First-principles data

HSE06 on r2SCAN geometries gives an In atom (bonded to 6 O; 2.78 Å from the defect) at interstitial H (charge +1; as a hydroxyl; nearest metals In at 2.8 Å, In at 2.8 Å, Ga at 2.8 Å, In at 2.9 Å and Ga at 2.9 Å) in low-density a-InGaZnO4 (ρ = 4.75 g/cm³) (remark: such values missed their lab check, which had only other elements; a learned potential made the glass) a quadrupole coupling C_Q of ¹¹⁵In of 231 MHz.